{"compound": "ordered Hf0.5Zr0.5O2", "space_group": "No. 7", "system": "W replacing Hf, N↑ − N↓ equivalent to 1 μB at q = -5 and 0 μB at q = -6", "method": "DD-r2SCAN", "remark": "one charge is never the lowest (negative U); the same atoms are lower as another defect; a lower electronic state was found; an unsure charge correction; such values missed their lab check", "vertical excitation energy from the defect level to the CBM, initial charge state -6 [eV]": 1.41}
{"compound": "t-HfO2 (110) slab in vacuum (P42/nmc, 6 cation layers)", "system": "Miller indices referred to a 3.6 × 3.6 × 5.2 Å cell, NH substituted for O, 2 per 26 Å² surface cell on each side", "method": "LDA on r2SCAN+rVV10 geometries", "remark": "not checked against measurements; it may have no barrier to the lower form; sensitive to the arrangement of H; only metastable", "size of the vacuum-level shift from one face to the other [eV]": 0.00}
{"compound": "reaction [PtCl3(OH)(H2O)2] + Cl⁻ + H⁺ ⇌ [PtCl4(H2O)2] + H2O in aqueous solution", "method": "r2SCAN-D4/SMD//B3LYP-D4 with no outer waters and a literature proton hydration energy", "remark": "not checked against measurements, and ωB97M-V/SMD's mean absolute error on binding constants is 8.1 log units", "decimal logarithm of the equilibrium constant K at 25 °C": 10.6}
{"compound": "SiMe3(OMe) adsorbed on β-Si3N4(0001) with 6.0 F and 6.0 NH per nm²", "system": "molecularly adsorbed at 0.67 per nm²", "method": "HSE06-D3//r2SCAN+rVV10", "remark": "not checked against measurements", "adsorbate binding energy E_b (more negative = stronger binding) [eV]": -0.55}
{"compound": "bare Mo(110)", "system": "reaction MoOCl4 → MoOCl3* + Cl* at a full inhibitor layer of acetic acid (bound by AcOH → C2H3O* + O* + ½ H2; 3.9 per nm²), less one molecule per cell,, 1.54 nm² cell", "method": "rev-vdW-DF2//r2SCAN+rVV10", "remark": "not checked against measurements; from a constrained structure, not a true saddle", "transition-state energy relative to the separated reactants [eV]": -2.98, "activation energy E_a referenced to the adsorbed state [eV]": 0.07}
{"compound": "aqueous [Cd(OH)2(H2O)4] complex", "system": "octahedral, spin multiplicity 1", "method": "ωB97M-V/SMD//B3LYP-D4 with 12 explicit outer waters", "average net IAO charge on all outer waters combined [e]": -0.07}
{"compound": "dissociative electron attachment to gas-phase CF3OCHF2 yielding F⁻ and CHF2OCF2", "system": "parent molecule: difluoromethyl trifluoromethyl ether", "method": "PBE0-D3(BJ)//ωB97X-D3(BJ)", "remark": "not checked against measurements", "E_th (thermochemical, 0 K) [eV]": 2.05}
{"compound": "2H-MoSe2 (P63/mmc) substitutionally doped with chlorine to 6.7×10²⁰ cm⁻³ (2.08% of the selenium sites)", "system": "layered bulk, periodic dopants (q = 0), undoped r2SCAN+rVV10 cell, w/o SOC", "method": "TASK on r2SCAN+rVV10 geometries", "remark": "not checked against measurements; its carriers are neither clearly free nor bound", "energy of the conduction valley at 0.25 of the way from K to H relative to the band edge (undoped host) [eV]": 0.032, "depth of the valence valley at K below the valence band edge (undoped host) [eV]": 0.330, "change on doping in the depth of the valence valley at K below the valence band edge [eV]": -0.004}